Simulation summary

When Mg16CuC24 (C2) (no spin) is calculated with r2SCAN, the volumetric mass density is 2.72 g/cc, the cohesive energy is 5.01 eV atom⁻¹ and the N(E_F) is 0.148 per eV per atom.
When orthorhombic nickel arsenate is calculated with r2SCAN+U, the volumetric mass density is 5.52 g/cc and the decomposition energy (negative if stable) is -25 meV/atom. Experiment gives Ni3(AsO4)2 (xanthiosite, P21/c) a density of 5.388 g/cm³ (X-ray density).
When MgZnO2 (Pmc21) is calculated with r2SCAN+rVV10, the volumetric mass density is 4.31 g/cc, the decomposition energy (negative if stable) is 63 meV/atom and the cohesive energy is 4.58 eV atom⁻¹.
We ran r2SCAN+rVV10 on Ga₃Te₂S₂ (C2/m, monoclinic) and found that its volumetric mass density is 5.64 g/cc, its decomposition energy (negative if stable) is 239 meV/atom, its cohesive energy is 3.25 eV atom⁻¹ and its N(E_F) is 0.26 per eV per atom.
We ran r2SCAN+rVV10 on Sc₂TiN (Immm, orthorhombic) and found that its volumetric mass density is 3.74 g/cc, its decomposition energy (negative if stable) is 71 meV/atom, its cohesive energy is 5.60 eV atom⁻¹ and its N(E_F) is 0.67 per eV per atom.
When Ti₂W (P-3m1, trigonal) is calculated with r2SCAN, the volumetric mass density is 9.48 g/cc, the decomposition energy (negative if stable) is 47 meV/atom and the N(E_F) is 1.02 per eV per atom.
We ran r2SCAN on CaNd3Pt8 (R3m) and found that its volumetric mass density is 14.64 g/cc, its decomposition energy (negative if stable) is -1 meV/atom and its N(E_F) is 0.46 per eV per atom.
We ran r2SCAN on Mn3Ni7 (C2/m) and found that its volumetric mass density is 8.39 g/cc, its decomposition energy (negative if stable) is 37 meV/atom, its cohesive energy is 4.41 eV atom⁻¹ and its N(E_F) is 0.45 per eV per atom.